According to r²SCAN molecular dynamics, the recoil ejection of SiI from the surface of (100) face of silicon, 2×1 reconstructed and covered with one hydrogen per dimer atom, after 0.8 hydrogen atoms per square nanometer are swapped for iodine (single trajectory, recoil energy 33.0 eV, whole SiI group kicked along the outward surface normal, 3 Si–Si bonds to the surface, group's Si atom 2.29 Å below the topmost atom, 1.18 nm² cell, 0 K) has a force pulling the SiI back (at 60.8 fs) of 1.51 eV/Å, a force pulling the SiI back (at 70.02 fs) of 1.27 eV/Å and a force pulling the SiI back (at 79.38 fs) of 0.79 eV/Å.
At the ωB97M-V/SMD//B3LYP-D4 level, the second transition state in the aqueous cleavage of the Si-O bond of Si(OH)2-O in the ring Si(OH)2O(SiH2O)4 (a cluster model of SiO2) by water (helped by NH3) (3 further explicit waters, etchant at 1 mol/L, associative path; at this point: Si-O breaks) shows a Si-O Wiberg bond order (bond to the leaving group) of 0.23, an intrinsic atomic orbital charge on the central Si of 1.88 e and an intrinsic atomic orbital charge on the leaving O of -1.04 e.
According to r²SCAN molecular dynamics, one impact of a neutral 50 eV Ar atom on amorphous SiO2 with 1.4 free OH groups per nm² (impact at θ_i = 30°, aimed 1.65 Å off O lying 0.6 Å below the top and 1.90 Å off Si lying 1.2 Å below the top, slab held at 0 K, depths counted downward from the highest host atom, negative above it) (remark: one trajectory, not a mean; a learned potential made the glass) has a depth of the projectile (at 0.8 fs) of -2.71 Å, a depth of the projectile (at 5 fs) of -2.15 Å, a depth of the projectile (at 9.2 fs) of -1.58 Å, a depth of the projectile (at 13.5 fs) of -1.03 Å, a depth of the projectile (at 17.8 fs) of -0.49 Å and a depth of the projectile (at 22.3 fs) of 0.01 Å.
At the r²SCAN level, a regular Zn atom (as a self-trapping site) near the interface of amorphous Al2O3 on amorphous InGaZn4O7 (3.5 Å into the amorphous InGaZn4O7 from interface 2, at a site bonded to 4 O, Fermi level at the VBM of amorphous InGaZn4O7) (remark: one site in one model; not checked against measurements) shows a formation energy from the neutral site as built (charge 0) of 0.00 eV.
At the HSE06 on r²SCAN geometries level, an O atom (bonded to 1 In, 1 Ga and 1 Zn at 1.83 to 2.13 Å) in amorphous indium gallium zinc oxide with an atomic ratio of In:Ga:Zn = 1:2:1 (melt-quench model no. 6, without defects) (remark: such values missed their lab check; a learned potential made the glass) shows a quadrupole coupling C_Q of ¹⁷O of 4.97 MHz.
At the DD-PBE0 on HSE06 geometries level, the Y_Al–C_Al pair in alpha-Al2O3 (R-3c) (charge +2, spin 1/2, about C1 symmetry, nucleus: Al with 5 O at 1.80 to 1.95 Å, 1.85 Å from the atom with the most spin) (remark: the isotropic part lacks core polarization) shows an isotropic ²⁷Al hyperfine coupling a of -18.3 MHz and an axial ²⁷Al hyperfine coupling b (A∥ = a + 2b) of 0.95 MHz.
According to PBEsol, Mn diffusion along the Σ7 (111) twist grain boundary in fcc Cu (remark: the same calculation in r2SCAN missed its lab check) has a migration barrier of the pair of substitutional Mn and a vacancy on Cu sites (along [3-2-1]) of 1.17 eV and a migration barrier of the pair of substitutional Mn and a vacancy on Cu sites (along [14-5]) of 1.17 eV.
At the r²SCAN on HSE06 geometries level, the Va_O–Ti_Zr pair in monoclinic ZrO2 (P21/c) (charge 0, spin 1, on the O site with 3 Zr at a mean 2.09 Å, about C1 symmetry, nucleus: Ti with 6 O at 2.04 to 2.28 Å, part of the defect and with the most spin) shows a net spin on the atom (in its Voronoi cell) of 1.233 electrons.
According to optB86b-vdW, a bilayer of SnSSe (Se-Sn-S from the bottom) on SnS2 in AbC BaC stacking (sites lettered from the bottom, anions in capitals, strained to a common lattice) (remark: not checked against measurements) has an electrostatic potential step (vacuum above minus below) of -251.9 mV, an interlayer shear mode of rigid layers of 18.5 cm-1 and an interlayer breathing mode of rigid layers of 31.3 cm-1.
According to HSE06, an Os_Ga center in GaP (spin-polarized, total moment 1 μB at charge state 0 and 2 μB at charge state -1) (remark: the spin is unsure; such energies were too low in their lab check) has a vertical emission energy if radiative (electron capture at charge 0) of 0.57 eV, a vertical photoionization energy (electron release from charge -1) of 0.92 eV, a vertical emission energy if radiative (hole capture at charge -1) of 1.34 eV and a vertical photoionization energy (hole release from charge 0) of 1.69 eV.
At the optB86b-vdW on r²SCAN geometries level, Sn diffusion by exchange with a vacancy in TiSi (Pnma) (Si-site substitution plus Si vacancy, b < c < a cell convention) (remark: not checked against measurements) shows a solute-vacancy binding energy (positive if they attract) of 0.58 eV.
According to PBE0-D3(BJ)//ωB97X-D3(BJ), the gas-phase PtHF5···BH3 adduct formed prior to ligand exchange to PtH2F4 and BH2F (triplet state) (remark: not checked against measurements; a species has a lower, rearranged form; strong spin-orbit coupling is left out) has an enthalpy at 298 K relative to the separated reactants of -309.8 kJ/mol.
At the RPBE on r²SCAN geometries level, the recoil ejection of Cl from the surface of initially clean Al(110) with 6.7 Cl atoms added per nm² (outward normal impulse on an outermost chlorine atom bound to 1 surface aluminum atom, 0.90 nm² simulation cell at 0 K) (remark: the same calculation in r2SCAN missed its lab check on differences between elements' cohesive energies) shows a frozen-atom removal energy (to take neutral Cl far away with every atom frozen) of 3.38 eV.
At the detailed balance with unit sticking on rev-vdW-DF2 level, AlBr(N(CH3)2)2 adsorbed on the Al-terminated (110) surface of D0₂₃ ZrAl3 (remark: this method missed its lab check on binding energies) shows a log10 of the desorption rate constant in s⁻¹ (200 °C) of -11.6, a log10 of the desorption rate constant in s⁻¹ (300 °C) of -6.2 and a log10 of the desorption rate constant in s⁻¹ (400 °C) of -2.3.
According to PBEsol on r²SCAN+rVV10 geometries, an orthorhombic (Pca2_1) Hf0.5Zr0.5O2(001) ferroelectric capacitor with N-terminated VN(111) electrodes at zero bias (8-cation-layer ordered-alloy film, NaCl-type VN coherently strained to it, single domain, atomically abrupt interfaces, cubic fluorite as the polarization reference) (remark: the same calculation in r2SCAN+rVV10 missed its lab check; an electrode reconstructed; sensitive to spin; includes any change in the interface's bonding) has a change in the electron barrier on polarization switching (pointing away from the electrode minus toward it) of -1.42 eV.
At the r²SCAN level, the Sc_Si–As_Si pair in 4H-SiC (4H polytype, charge 0, on the Si site with 4 C at 1.89 to 1.90 Å and the Si site with 4 C at 1.88 to 1.89 Å, atom: C with 2 Si at 1.85 Å, 1 As at 1.88 Å and 1 Sc at 2.17 Å, 1.9 Å from the defect) shows a Bader charge of C (ground state) of -2.14 e and a change in the Bader charge of C (from the perfect crystal) of 0.59 e.
According to RPBE on r²SCAN geometries, a Pd_Ru center in RuSi (Pm-3m) (remark: not checked against measurements; may not be converged with the cell's size) has a solution energy (against bulk Pd and bulk Ru) of 1.45 eV.
At the r²SCAN+rVV10 level, the reaction Si-Si + CH3OH → Si-OCH3 + H-Si of one molecule with one Si-Si bond in a-Si:H supercell of composition H12Si108 (hydrogen atomic fraction 10%) (at one 2.43 Å bond picked for a low product, with the attacked Si bonded to 4 Si, and the leaving Si to 4 Si at angles of 62°, 91° and 119° to the bond) (remark: not checked against measurements; a learned potential made the glass; some cells of the glass have a lower form) shows an energy of the molecule beside the bond before it reacts (relative to the free gas and the empty glass) of 1.51 eV.
According to HSE06, the Sc_Hf–Nb_Hf pair in monoclinic HfO2 (P21/c) (charge +1, spin 1/2, about C1 symmetry, nucleus: Hf with 7 O at 2.03 to 2.23 Å, 2.15 Å from the atom with the most spin) (remark: the isotropic part lacks core polarization) has an isotropic ¹⁷⁷Hf hyperfine coupling a of -18.2 MHz and an axial ¹⁷⁷Hf hyperfine coupling b (A∥ = a + 2b) of -0.72 MHz.
According to optB88-vdW//rev-vdW-DF2, the reaction Ru(cod)(CO)3* → Ru(CO)3* + cod* on Ru(0001) precovered with 7.5 NH per nm² (1.59 nm² cell, cod: 1,5-cyclooctadiene) (remark: the same calculation in rev-vdW-DF2 missed its lab check on clean surfaces' barriers; it may split as it lands; the layer has a lower arrangement that the search missed; only an estimate, as no saddle converged) has an activation barrier from the adsorbed reactant of 2.12 eV.
At the rev-vdW-DF2//r²SCAN+rVV10 level, the reaction Si2Cl6(g) → SiCl3* + SiCl3* (dissociative adsorption; SiCl3 goes to the Ge rest atom and SiCl3 to the Ge adatom) at an adatom and the nearest rest atom (bare Ge and bare Ge) on 2×2 adatom structure of clean Ge(111) (A = 1.66 nm² per surface cell) (remark: not checked against measurements) shows an adsorption energy before reaction (negative if bound) of -0.48 eV and a reaction energy (from the separated reactants to the product) of -1.39 eV.
According to HSE06 on r²SCAN+rVV10 geometries, monoclinic (P21/c) Hf0.5Zr0.5O2 with Zn on 3.12% of the cation sites and compensating vacancies on 1.56% of the O sites (clamped to the polar phase's (001) plane at -2% biaxial strain, in its own lowest orientation, one quasi-random Zr16Hf15ZnO63 cell) (remark: not checked against measurements) has an energy relative to the polar Pca21 film of -50.3 meV per formula unit.
According to HSE06 ΔSCF on r²SCAN+rVV10 geometries, an N atom (in a molecule with no bond to the surface; bonded to 2 C and Si; accepting an H bond from N) of intact adsorbed SiMe3(NMe2) on a-Si3N4 with 4.3 NH2 sites and 4.3 NH sites per nm² of surface (θ = 0.86 nm⁻²) (remark: not checked against measurements; one small patch, and a learned potential made the glass; the surface is metastable, as it has a lower form) has a core-level N 1s binding-energy shift (relative to N bonded to 2 C and Si in gaseous SiMe3(NMe2)) of -0.54 eV.
According to DD-PBE0 on HSE06 geometries, the W_Hf–Al_Zr pair in HfZrO4 (Pc) (polar orthorhombic phase, Hf and Zr in alternate (001) planes, charge -1, spin 1, about C1 symmetry, nucleus: Zr with 7 O at 2.04 to 2.28 Å, 3.46 Å from the atom with the most spin) (remark: hardly checked against measurements for such a metal; the isotropic part lacks core polarization) has an axial ⁹¹Zr hyperfine coupling b (A∥ = a + 2b) of -0.36 MHz.
At the r²SCAN on HSE06 geometries level, an Os_Al center in AlN (charge -2, spin 3/2, about C3v symmetry, nucleus: Al with 4 N at 1.83 to 1.92 Å, 3.09 Å from the atom with the most spin, mean of 6 alike) (remark: the isotropic part lacks core polarization) shows an isotropic ²⁷Al hyperfine coupling a of -2.25 MHz and an axial ²⁷Al hyperfine coupling b (A∥ = a + 2b) of 0.62 MHz.
According to PBE0-D3(BJ)/SMD//B3LYP-D4, the aqueous cleavage of the Si-Si bond of Si(OH)F-Si on an edge of a ten-atom silicon cage capped with H, as on a (100) face (a cluster model of silicon), by water (helped by H3PO4) (microsolvated by 3 extra waters, 1 mol/L etchant, associative route) (remark: this method missed its lab check; in ωB97M-V/SMD it lies below a neighboring minimum, so is no barrier from that side) has a Gibbs energy of the first transition state relative to the separated reactants (Si-O forms and H transfer, 25 °C) of 70.1 kJ/mol.
At the LDA level, Mn at the Σ9 symmetric tilt GB in fcc Ir with boundary plane (114) and tilt axis [1-10] (occupying Ir lattice sites, 0.8 solutes per nm²) (remark: a lower structure may exist) shows a magnetic moment of the Mn solute of 3.18 μB.
At the DD-RSH-CAM level, an Ag_Al center in luzonite Ga3AlAs4 (alloy with ordered site occupancies) shows a zero phonon line (electron capture at charge -1) of 1.08 eV.
At the PBEsol at r²SCAN's lattice level, the Ga_In–C_O pair in bixbyite In2O3 (charge +2, C1 symmetry, local vibrational mode: the 3rd highest of 3 found about its light atoms, mainly a stretch of Ga-C) (remark: its lab check passed, but had no case like this) shows a harmonic wavenumber of 781 cm-1.
At the r²SCAN level, an O atom (bonded to 1 In, 2 Ga and 1 Zn at 1.88 to 2.27 Å) in amorphous indium gallium zinc oxide with an atomic ratio of In:Ga:Zn = 1:4:1 (melt-quench model no. 8, without defects) (remark: such values missed their lab check; a learned potential made the glass) shows a quadrupole coupling C_Q of ¹⁷O of 1.73 MHz and a field-gradient asymmetry η of 0.86.
At the r²SCAN molecular dynamics level, the In PKA in InP (F-43m) (144-atom simulation box at 0 K, one trajectory at recoil energy 17.2 eV, 4 bonded P neighbours, knock-on along [-1 -0.72 0.65] at 11° to the direction towards one of them, P atom 2.5 Å forward along the recoil axis and 0.5 Å off it) shows a number of vacant In sites left of 0.00, a number of vacant P sites left of 1, a number of atoms left out of place (interstitial, shifted or on another element's site) of 2, a number of atoms that took a like atom's site of 0.00 and a final distance of the struck atom from its site of 0.4 Å.
According to r²SCAN, Ge segregant at the N-terminated Mo(110)/TiN(111) coincidence interface (most stable site, solute coverage 1 atom per 0.98 nm², 14:13 coincidence cell, 0.8° rotation, TiN strained 0.2% and -2.7%) (remark: an idealized interface, with no sites tried inside the TiN) has a shortest Ge-Mo distance from the solute of 2.66 Å, a Bader charge of the Ge solute of -0.59 e and a Voronoi volume of the Ge solute of 16.2 Å³.